Calculated properties

Within GGA-PBEsol, TaCo intermetallic (space group Pm-3m, #221) (-3% biaxial strain in the (001) plane) (remark: not the ground state) is found to have a computed band gap of 0.00 eV.
Hf6PtAl2 intermetallic (space group P-62m, #189) was studied in LDA+SOC, where its density of states within about 0.2 eV of the Fermi level equals 0.948 states/eV per atom.
Within TASK, Ce2CN2O2 (space group P-3m1, #164) (on the lattice of Yb2CN2O2) is found to have a density of states within about 0.2 eV of the Fermi level of 0.906 states/eV per atom, a spin polarisation near the Fermi level of 100 % and a largest spin moment on one atom of 0.886 μB.
Within GGA-PBEsol, HfZr2Ge2 (space group P3m1) is found to have a volume of 21.7 Å³ per atom.
Ba2Au2Zn (space group C2/m) (+1.6% biaxial strain in the (001) plane, other dimensions held) was studied in r²SCAN (remark: doubtful), where its energy relative to the unstrained cell equals 3.688 meV/atom.
ordered Ga0.875Al0.125Te0.25Se0.75 (space group P3m1, #156) was studied in r²SCAN+D3(BJ), where its hole mass (harmonic mean over directions) equals 0.340 m_e.
Within r²SCAN, TiWMn4 intermetallic (space group F-43m, #216) is found to have a density of states within about 0.2 eV of the Fermi level of 1.424 states/eV per atom.
Within r²SCAN+rVV10, copper cobalt tin sulfide (CuCoSnS4) (space group Imma, #74) is found to have a computed band gap of 0.54 eV.
Within GGA-PBEsol, palladium nickel selenide (Pd9Ni2Se) (space group P4/mmm, #123) is found to have a formation energy of 0.02 eV per atom.
tin phosphide (Sn3P4) (space group P-43m, #215) was studied in HSE, where its computed smallest direct gap equals 1.573 eV and its median energy of the optical transitions equals 4.459 eV.
TiW2S2Se4 (space group P3m1, #156) (-3.6% uniaxial strain along [11-20]) was studied in r²SCAN+D3(BJ), where its lattice constant a equals 3.301 Å, its lattice constant c equals 19.61 Å, its density equals 7.307 g/cm³, its mean distance to the nearest neighbour equals 2.479 Å, its shortest distance from S to its first shell of neighbours equals 2.409 Å and its longest distance from S to its first shell of neighbours equals 2.429 Å.
C4H5N3O2 (space group P1, #1) (+2% uniaxial strain along [010], other dimensions held) was studied in LDA, where its hole mass (harmonic mean over directions) equals 1.741 m_e.
BaCaIrZn6 intermetallic (space group P3m1, #156) was studied in GGA-PBEsol, where its density of states within about 0.2 eV of the Fermi level equals 0.444 states/eV per atom.
ordered PbHgS0.5Te1.5 (space group P3m1, #156) was studied in HSE, where its electron effective mass equals 0.18 electron masses.
Within SevenNet-0 (machine-learned potential), lead tin magnesium selenide (PbSnMgSe3) (space group Imm2, #44) is found to have a bulk modulus of 54 GPa.
Ta12Cu3Ni (space group I4/mmm) was studied in HSE12s, where its volume equals 16.5 Å³ per atom.
Nb5Sb (space group Cmmm) (on the lattice of Nb5Bi) was studied in BEEF-vdW, where its density of states within about 0.2 eV of the Fermi level equals 0.877 states/eV per atom.
Within HSE, Li5SbO5 (space group C2/m, #12) is found to have a computed band gap of 4.98 eV.
Within GGA-PBEsol, La5Ag2Sn intermetallic (space group I4/mcm, #140) (remark: without LO-TO splitting) is found to have a highest zone-center phonon of 128 cm⁻¹.
RuMo4Ni (space group P3m1) (at 10 GPa) was studied in r²SCAN, where its change in volume equals -3.530 %.
Within r²SCAN, rubidium scandium gallium fluoride (RbScGaF7) (space group Imma, #74) is found to have a density of 4.123 g/cm³, a mean distance to the nearest neighbour of 2.060 Å, a lattice constant a of 6.368 Å, a lattice constant b of 7.906 Å and a lattice constant c of 10.66 Å.
Within GGA-PBEsol, Mn2Co3PtNi2 intermetallic (space group Pmm2, #25) is found to have a volume of 11.1 Å³ per atom.
Ca3SeO6 (space group R-3, #148) was studied in HSE06+BSE, where its binding energy of the lowest direct exciton equals 1.656 eV and its refractive index at 589 nm with excitons equals 1.934.
Within WC, HfCuPb (space group Pnma) (-2% biaxial strain in the (100) plane) is found to have a density of states within about 0.4 eV of the Fermi level of 0.542 states/eV per atom.
ordered Ba0.75Ca0.25Te0.5Se0.5 (space group Ima2, #46) was studied in AM05 (remark: doubtful: it includes the strain energy of another functional's geometry), where its energy relative to the Cmmm order equals -38.17 meV/atom.
Within r²SCANh, Zn2SrK2Se3S (space group P1, #1) is found to have a computed band gap of 2.65 eV.
Within GGA-PBEsol, Ag5Sn2 (space group P4/mmm) (remark: without LO-TO splitting) is found to have a highest zone-center phonon of 160 cm⁻¹.
Within r²SCAN0, Na2ScH5 (space group P4/mmm) is found to have a volume of 15.9 Å³ per atom.
Within WC, VMnFe4 intermetallic (space group F-43m, #216) (on the lattice of VMoFe4) (remark: doubtful) is found to have a density of states within about 0.2 eV of the Fermi level of 0.942 states/eV per atom, a spin polarisation near the Fermi level of -18.45 % and a largest spin moment on one atom of 3.483 μB.
Within r²SCAN+rVV10, LaPtAl intermetallic (space group C2/m, #12) (remark: doubtful: it includes the strain energy of another functional's geometry) is found to have a formation energy of -1.01 eV per atom.
Sc2In2P3F3 (space group C2) was studied in GGA-PBEsol, where its median energy of the optical transitions equals 2.941 eV.
Within RPA@r²SCAN, potassium mercury fluoride (KHgF3) (space group Pm-3m, #221) is found to have a formation energy of -2.03 eV per atom.